DFT results

amorphous InGaZnO4, Ga atom (neighbours O at 1.88, 1.90, 1.96 and 2.00 Å; H at 1.68 Å; nearest metal In at 2.95 Å; 1.68 Å from the defect) at an O vacancy holding two H (charge +2; as one H on metal and a hydroxyl; the missing O was bonded to 2 In, 1 Ga and 1 Zn; nearest metals Ga at 2.0 Å, In at 2.2 Å, Zn at 2.5 Å, In at 2.5 Å and Zn at 3.2 Å) by LAK on r2SCAN geometries (remark: such values missed their lab check; a learned potential made the glass) → gallium-71 quadrupolar coupling C_Q -8.8 MHz, η_Q 0.70